Simulation summary

* CrRbF6 in R-3: r2SCAN lowest optical phonon at the zone centre (negative if imaginary) -406.6 cm⁻¹
* B20 AlPt in P2_13, +0.8% biaxial strain in the (111) plane: CHGNet 0.3.0 (machine-learned potential) lowest optical phonon at the zone centre (negative if imaginary) 55.03 cm⁻¹
* AlBaSr2 in P4mm: AM05 lowest optical phonon at the zone centre (negative if imaginary) 60.50 cm⁻¹
* CsRb3Tl2Ag2Te4 in Pm: HSE06 lowest optical phonon at the zone centre (negative if imaginary) 19.96 cm⁻¹
* ZnBeSi2As4 in I-42m: r2SCAN lowest optical phonon at the zone centre (negative if imaginary) 100.5 cm⁻¹, mean lattice thermal conductivity at 300 K 40.14 W/(m K), lattice thermal conductivity across the c axis at 300 K 42.15 W/(m K), lattice thermal conductivity along the c axis at 300 K 36.10 W/(m K), mean lattice thermal conductivity at 300 K with a single isotope of each element 42.38 W/(m K)
* AlGaNP in Pmc2_1: PET-OMAD-S (machine-learned potential) lowest optical phonon at the zone centre (negative if imaginary) 101.8 cm⁻¹
* MgSnSSe in P-4m2: PET-OMAD-S (machine-learned potential) lowest optical phonon at the zone centre (negative if imaginary) -64.92 cm⁻¹
* Zr2MoRu in Fm-3m: PET-OMAD-S (machine-learned potential) lowest optical phonon at the zone centre (negative if imaginary) 156.8 cm⁻¹
* Heusler SnPd2Hf: PET-OMat-S (machine-learned potential) lowest optical phonon at the zone centre (negative if imaginary) 80.10 cm⁻¹
* Nb2TiCN2 in P-3m1: PBEsol lowest optical phonon at the zone centre (negative if imaginary) 158.5 cm⁻¹, resistivity from phonons at 300 K (in the basal plane) 27.16 μΩ cm, resistivity from phonons at 300 K (along c) 27.90 μΩ cm, electron-phonon coupling constant λ 1.161, electrons' mean free path at 300 K 2.508 nm
* KTlRb2H4 in Cmmm: HSE06 lowest optical phonon at the zone centre (negative if imaginary) -221.5 cm⁻¹
* Al5Cu2Ru3 in P4/mmm: MACE-MPA-0 (machine-learned potential) lowest optical phonon at the zone centre (negative if imaginary) 71.93 cm⁻¹